First-principles data

Q: What does r2SCAN give for one additional Y atom in an amorphous SiO2 network carrying one OH group per six Si atoms (charge state +2, averaged over the lowest-energy site in each cell) (remark: this method missed its lab check; the glass is a bond-switching model)?
A: The nearest-neighbor distance of Y is 2.27 Å.